DFT results

Gd$_2$O$_5$Zr (Cmcm) by derived from Berry phases for the Born charges (r²SCAN) -> largest principal Born effective charge of Zr 6.04 e
O$_{12}$YZr$_5$ (P1) by derived from Berry phases for the Born charges (r²SCAN) -> largest principal Born effective charge of Zr 6.22 e
O$_4$VZr (P2/c) by derived from Berry phases for the Born charges (r²SCAN) -> largest principal Born effective charge of Zr 6.17 e